{"formula": "orthorhombic Al4AsSb3", "sg": "Amm2", "case": "at 2 GPa", "xc": "revTPSS", "computed smallest valence-to-conduction band gap at the same k-point [eV]": 0.641}
{"formula": "orthorhombic Ti6C", "sg": "Cmmm", "case": "on the lattice of Ti6O", "xc": "HSE12", "average DOS within approximately ±0.2 eV of the Fermi level [states/eV per atom]": 0.474}
{"formula": "monoclinic TaMo3CN", "sg": "Cm", "xc": "PBEsol", "E_f [eV atom⁻¹]": -0.35}
{"formula": "cubic Ti3TaN", "sg": "Pm-3m", "xc": "LDA+U", "wavenumber of the lowest-lying optical phonon at the Brillouin zone centre (negative if imaginary) [cm^-1]": 190.5}
{"formula": "Zr6C", "sg": "P-31m", "xc": "LDA", "average DOS within approximately ±0.4 eV of the Fermi level [states/eV per atom]": 1.068}
{"formula": "ZrGeO4", "sg": "Cmmm", "case": "-1.5% biaxial strain in the (010) plane", "xc": "LDA (VWN)", "computed smallest valence-to-conduction band gap at the same k-point [eV]": 1.427}
{"formula": "SbS2", "sg": "C2/m", "xc": "rVV10", "remark": "without LO-TO splitting", "maximum zone-center phonon frequency (no LO-TO splitting) [cm^-1]": 442}
{"formula": "monoclinic KSnH", "sg": "P2_1/m", "xc": "vdW-DF-C09", "E_f [eV atom⁻¹]": -0.31}